We ran rev-vdW-DF2 on CH$_3$NH(ads) on Ru(10$\bar{1}$5) (remark: this method missed its lab check) and found that its ΔE$_{form}$ with CH$_4$, NH$_3$ and H$_2$ gases as the energy reference is -0.42 eV.
When Si-terminated HfSi(210) (lattice constants b < c < a) with adsorbed CHNH is calculated with r²SCAN+rVV10//rev-vdW-DF2 (remark: the same calculation in rev-vdW-DF2 missed its lab check), the ΔE$_{form}$ with CH$_4$, NH$_3$ and H$_2$ gases as the energy reference is 1.17 eV.
We ran HSE06 (relaxed in HSE06) on an interstitial O$_2$ molecule in a-InGaO with In:Ga = 1:2 (site next to a void, relaxing at q = 0 to triplet O$_2$ with no O–metal bonds, Fermi level at the CBM, referenced to gas-phase O$_2$) (remark: a learned potential made the glass; not checked against measurements, and a related check on crystals missed; without dispersion; one site in one model; includes a lasting rearrangement of the glass) and found that its formation energy at charge -2 is 0.25 eV.
We ran HSE on N occupying the oxygen site in a-InGaZnO$_4$ (O site originally coordinated by Ga (1.89 Å), Zn (2.02 Å) and In (2.18 Å), E$_F$ at the CBM, referenced to ½N$_2$ and ½O$_2$) (remark: a learned potential made the glass; not checked against measurements, and a related check on crystals missed; one site in one model) and found that its formation energy at charge +1 is 5.85 eV and its formation energy at charge -1 is 3.63 eV.
We ran optB88-vdW//rev-vdW-DF2 on Si-terminated TaSi$_2$(10$\bar{1}$2) slab with adsorbed cyclo[CH(SiCl$_2$)CHCHCHCH] (remark: the same calculation in rev-vdW-DF2 missed its lab check) and found that its ΔE$_{form}$ (ref. HCl(g), SiH$_4$(g), CH$_4$(g), H$_2$(g)) is 2.51 eV.
We ran RPBE//rev-vdW-DF2 on Al(Me-amd) adsorbed on Al-terminated θ-CuAl2(001) precovered with 10.9 Al per nm² (1.46 nm² cell, Me-amd: N,N'-dimethylacetamidinate) (remark: the same calculation in rev-vdW-DF2 missed its lab check on clean surfaces; the surface itself rearranges) and found that its ΔE$_f$ [Al(s), CH$_4$(g), NH$_3$(g), H$_2$(g) reference] is 3.98 eV and its ΔΔE_ads vs. clean surface (positive = weaker binding) is -0.94 eV.
We ran HISS on the O-site Cl dopant in amorphous InGaZnO (In/Ga/Zn = 2/3/1) (O site, d(O–Ga) = 1.84, 1.87 Å and d(O–In) = 2.07 Å in the pristine structure, E$_F$ = E$_{CBM}$, chemical potentials from ½Cl$_2$ and ½O$_2$) (remark: a learned potential made the glass; not checked against measurements; one site in one model; the ion has left its site, so it's more like an interstitial near a neutral vacancy; includes a lasting rearrangement of the glass) and found that its formation energy at charge -1 is 3.04 eV.
When CH3O adsorbed on Co(0001) is calculated with r²SCAN+rVV10//rev-vdW-DF2 (remark: the same calculation in rev-vdW-DF2 missed its lab check), the ΔE$_{form}$ with CH$_4$, H$_2$O and H$_2$ gases as the energy reference is 0.17 eV.
We ran DD-PBE0 on an O vacancy holding two H in amorphous In-Ga-Zn oxide (In:Ga:Zn = 5:1:6) (site-averaged, E$_F$ at the CBM, relative to ½O$_2$ and ½H$_2$) (remark: a learned potential made the glass; not checked against measurements; some of its traps are shallow in r2SCAN, and may ionise in a larger cell) and found that its formation energy at charge 0 is 3.37 eV.
We ran r²SCAN on amorphous indium gallium zinc oxide (In:Ga:Zn = 1:3:6 in atomic ratio) with interstitial fluorine (fluoride site in the -1 state, F–cation distances 2.11 Å (In), 2.16 Å (Zn), 2.26 Å (Zn), E$_F$ at the CB edge, vs. ½F$_2$) (remark: a learned potential made the glass; not checked against measurements; one site in one model) and found that its formation energy at charge -1 is -3.24 eV.
When F_O in amorphous In-Zn oxide (In:Zn = 1:2) (oxygen position formerly bound to zinc at 1.92, 1.99 and 2.06 Å and indium at 2.28 Å, Fermi level at the bottom of the conduction band, relative to half a molecule each of F$_2$ and O$_2$) is calculated with HISS (remark: a learned potential made the glass; not checked against measurements; one site in one model; includes a lasting rearrangement of the glass), the formation energy at charge +1 is -1.11 eV.
We ran HSE06 (relaxed in HSE06) on amorphous indium gallium zinc oxide (In:Ga:Zn = 3:1:2 in atomic ratio) with interstitial hydrogen (site mean, E$_F$ set to the CBM, μ = ½E(H$_2$)) (remark: a learned potential made the glass; not checked against measurements) and found that its formation energy at charge +1 is -0.94 eV and its ΔE$_f$ for q = -1, considering only hydridic H for q = -1 is 1.22 eV.
We ran HSE06 (relaxed in HSE06) on an interstitial O2 molecule in amorphous Ga2O3 (at a site beside a void where it rests at charge 0 as a triplet O2 molecule, with O bonded to no metal, and O bonded to no metal, Fermi level at the conduction band minimum, against O2 gas) (remark: a learned potential made the glass; not checked against measurements, and a related check on crystals missed; without dispersion; one site in one model) and found that its formation energy at charge 0 is 0.55 eV, its formation energy at charge -1 is -0.64 eV and its formation energy at charge -2 is -1.78 eV.
We ran rev-vdW-DF2 on AlH(CH$_3$)$_2$F on Al/Rh-terminated RhAl(110) (remark: this method missed its lab check; a pose with a barely broken bond is lower; some starts fell apart, so it may be short-lived) and found that its ΔE$_f$ [Al(s), CH$_4$(g), HF(g), H$_2$(g) reference] is -1.92 eV.
When Mo(cyclo[C(CHCH3)CHCHCHCHCH])(PhEt) adsorbed on Mo(111) (PhEt: ethylbenzene) is calculated with optB88-vdW//rev-vdW-DF2 (remark: the same calculation in rev-vdW-DF2 missed its lab check), the ΔE$_f$ (vs. Mo(s), CH$_4$(g), H$_2$(g)) is 11.09 eV.
When interstitial H near the interface of HfO2 on Si(001) (0.3 Å into the Si from interface 1, the upper (001) face of Si against HfO2, bonded to 1 O at charge +1, bonded to 2 Hf at charge -1, Fermi level at the VBM of Si, against H2 molecules) is calculated with HSE (remark: one site in one model; a lower state of another sort isn't counted; not checked against measurements), the formation energy of the defect with charge q = 0 is 1.92 eV.